1T-platinum disulphide, scheme: MBD-FI, parts: layers by HSE06+MBD-FI (on r2SCAN+rVV10's structures) => exfoliation energy at the HSE06+MBD-FI level 14.3 meV/Å^2
NaGaTe2 [#140] by r²SCAN => r2SCAN high-frequency relative permittivity 8.34
ErMoF6 [Fm-3m] by r2SCAN+U => density 4.23 g/cc, decomposition energy (negative if stable) 50 meV per atom
HfZr2N4 [Cmcm] by a search for surface states (r2SCAN) => computed band gap narrowing due to unoccupied surface states 0.00 eV, computed extension of filled surface states into the gap from the valence band edge 0.00 eV, computed energy range of the band gap covered by surface states 0.00 eV